Simulation summary

CsCuSe3Ti (P21/m) by PET-OMAD-S (machine-learned potential) → elastic Debye temperature 213.0 K
InB2As3 (Imm2) by GGA-PBEsol (remark: doubtful: it relaxed to a cell whose proportions differ from the given one's by over 8%) → elastic Debye temperature 420.0 K
MnPd6Pt2 (C2/m) by MACE-MPA-0 (machine-learned potential) (remark: not the ground state) → elastic Debye temperature 285.6 K
FeGe4NiY2 (Amm2) by GGA-PBEsol → elastic Debye temperature 291.4 K
Ba2OS (P-4m2) by AM05 → elastic Debye temperature 108.1 K
AlGaIn2N4 (I-4) by GFN1-xTB (tight binding) → elastic Debye temperature 363.3 K
AlPt2Y (R-3m) by GGA-PBEsol → elastic Debye temperature 247.8 K
CCrMn2 (Cmcm) by r²SCAN → elastic Debye temperature 677.3 K